{"formula": "Zn3PbHg2S6", "sg": "P1", "case": "on the lattice of Zn3CdHg2S6", "xc": "PBEsol", "compression modulus [GPa]": 77}
{"formula": "Co1 Ni2 Pt1 Si5", "sg": "Imm2", "case": "+4.5% biaxial strain in the (001) plane", "xc": "r²SCAN", "remark": "doubtful", "strain energy E_s [meV per atom]": 27.52}
{"formula": "IrCo3Ni", "sg": "Imm2", "case": "+2% biaxial strain in the (010) plane", "xc": "HSE06", "mean density of states in a window of roughly ±0.4 eV centred on E_F [states/eV per atom]": 0.425, "maximum local spin moment [Bohr magnetons]": 2.212}
{"formula": "C2 I4 O2 Pt2", "sg": "C2/c", "case": "-2.25% biaxial strain in the (001) plane", "xc": "HSE06+D3(BJ)", "calculated energy gap [eV]": 2.53}
{"formula": "Ag1 Ti1 Zn6", "sg": "P4/mmm", "xc": "BEEF-vdW", "cell volume per atom [Å³ per atom]": 15.7}
{"formula": "Cu3AuSn6", "sg": "R-3m", "xc": "r2SCAN+rVV10", "mean density of states in a window of roughly ±0.2 eV centred on E_F [states/eV per atom]": 0.383}
{"formula": "Cd3 Mg1 Se1 Te3", "sg": "P3m1", "case": "-1.2% biaxial strain in the (0001) plane", "xc": "PET-OMat-S (machine-learned potential)", "strain energy E_s [meV per atom]": 2.012, "average of the two in-plane principal stresses (tension taken as positive) [GPa]": -0.804}
{"formula": "Ba5Se4Te", "sg": "I4/m", "xc": "PET-OMAD-S+D3(BJ) (machine-learned potential)", "frequency of the lowest Γ-point optical mode (negative values denote imaginary frequencies) [cm⁻¹]": 46.95}
{"formula": "Co4 Fe3 Ge1", "sg": "P4/mmm", "xc": "LAK", "cell volume per atom [Å³ per atom]": 12.2}
{"formula": "P3 Se4", "sg": "R-3m", "xc": "SOGGA", "mean density of states in a window of roughly ±0.2 eV centred on E_F [states/eV per atom]": 0.428}
{"formula": "Al4 O12 Ti3", "sg": "R-3", "xc": "HSE06", "calculated energy gap [eV]": 4.27}
{"formula": "Ni1 Ta7", "sg": "Im-3m", "xc": "r2SCAN+rVV10+SOC", "mean density of states in a window of roughly ±0.2 eV centred on E_F [states/eV per atom]": 1.020}